DFT results

At the r²SCAN level, cubic CrPt6Cu (space group Fm-3m) shows a volume of 14.7 Å³/atom. At the r2SCAN+rVV10 level, Ba3PuTe4 (space group Cmmm) shows a volume of 40.1 Å³/atom.